We ran PET-OMat-S (machine-learned potential) on ScRhNiLi (F-43m) (in the ScRhNiZn lattice) and found that its minimum optical phonon frequency ω_min at the Γ point (imaginary modes negative) is 137.5 cm⁻¹.
We ran MACE-MPA-0 (machine-learned potential) on CsPS2 (R-3m) and found that its minimum optical phonon frequency ω_min at the Γ point (imaginary modes negative) is -172.8 cm⁻¹.
When hafnium nitride iodide (P4/nmm) is calculated with rVV10, the minimum optical phonon frequency ω_min at the Γ point (imaginary modes negative) is -25.21 cm⁻¹.
When TiCu2 (P6/mmm) is calculated with HSE06, the minimum optical phonon frequency ω_min at the Γ point (imaginary modes negative) is 71.74 cm⁻¹.
When pyrochlore scandium disilicate (Fd-3m) (P = 2 GPa) is calculated with r2SCAN (remark: doubtful: two programs disagree under PBEsol), the minimum optical phonon frequency ω_min at the Γ point (imaginary modes negative) is 24.49 cm⁻¹.
When L12 Pt3Ag (Pm-3m) (+2% uniaxial strain along [110], other dimensions held) is calculated with optB88-vdW, the minimum optical phonon frequency ω_min at the Γ point (imaginary modes negative) is 107.0 cm⁻¹.
When MgY2HfO6 (R-3) (in the MgLa2HfO6 lattice) is calculated with r2SCAN, the minimum optical phonon frequency ω_min at the Γ point (imaginary modes negative) is 121.3 cm⁻¹.
When CrVO4-type indium phosphate is calculated with PBEsol, the minimum optical phonon frequency ω_min at the Γ point (imaginary modes negative) is 85.31 cm⁻¹, the average κL at room temperature is 9.004 W m-1 K-1 and the directionally averaged lattice thermal conductivity at room temperature without isotope scattering is 9.013 W m-1 K-1.
We ran PBEsol on HfNb2CN2 (Immm) and found that its minimum optical phonon frequency ω_min at the Γ point (imaginary modes negative) is 47.99 cm⁻¹.
When Mg2Hg2S3Te (Cmmm) is calculated with HSE06, the minimum optical phonon frequency ω_min at the Γ point (imaginary modes negative) is -76.47 cm⁻¹.
We ran PBEsol on Ag2CuIn (Pmm2) and found that its minimum optical phonon frequency ω_min at the Γ point (imaginary modes negative) is 88.74 cm⁻¹.
When BaSrAgBi (F-43m) is calculated with PBEsol, the minimum optical phonon frequency ω_min at the Γ point (imaginary modes negative) is 52.61 cm⁻¹.
We ran r2SCAN on L12 Pt3In (Pm-3m) (+2.4% uniaxial strain along [001]) and found that its minimum optical phonon frequency ω_min at the Γ point (imaginary modes negative) is 93.32 cm⁻¹.
When Zn2Cu (P4/nmm) (in the Ag2Cu lattice) is calculated with r2SCAN, the minimum optical phonon frequency ω_min at the Γ point (imaginary modes negative) is 31.86 cm⁻¹.
We ran r2SCAN on PdPt (R-3m) and found that its minimum optical phonon frequency ω_min at the Γ point (imaginary modes negative) is 53.44 cm⁻¹.
When MgZn4S4Se (R3m) is calculated with PET-OMat-S (machine-learned potential), the minimum optical phonon frequency ω_min at the Γ point (imaginary modes negative) is 42.45 cm⁻¹.
We ran r2SCAN on silver tantalate (C2/m) (+1.6% biaxial strain parallel to (010)) and found that its minimum optical phonon frequency ω_min at the Γ point (imaginary modes negative) is 36.27 cm⁻¹, its ε∞ (isotropic average) is 4.664 and its n_avg (long-wavelength limit, mean over directions) is 2.160.
When WPt5 (P-62m) is calculated with CHGNet 0.3.0 (machine-learned potential), the minimum optical phonon frequency ω_min at the Γ point (imaginary modes negative) is 63.85 cm⁻¹.
We ran PET-OMAD-S (machine-learned potential) on BePbS2 (C2/m) and found that its minimum optical phonon frequency ω_min at the Γ point (imaginary modes negative) is -245.6 cm⁻¹.
When SrLiO2 (P4/mmm) is calculated with MACE-MPA-0 (machine-learned potential), the minimum optical phonon frequency ω_min at the Γ point (imaginary modes negative) is 99.36 cm⁻¹.
We ran MACE-MPA-0 (machine-learned potential) on Nb2Mn3Sn (R-3m) and found that its minimum optical phonon frequency ω_min at the Γ point (imaginary modes negative) is 113.2 cm⁻¹.
When MgMnNi4Au2N2 (I4/mmm) is calculated with r2SCAN (remark: not the ground state), the minimum optical phonon frequency ω_min at the Γ point (imaginary modes negative) is 70.80 cm⁻¹.
When K2SeI4 (I4/mmm) is calculated with optB88-vdW, the minimum optical phonon frequency ω_min at the Γ point (imaginary modes negative) is 35.66 cm⁻¹.
We ran PBEsol on tungsten (Pm-3n) (-1.5% biaxial strain parallel to (001)) and found that its minimum optical phonon frequency ω_min at the Γ point (imaginary modes negative) is 101.6 cm⁻¹.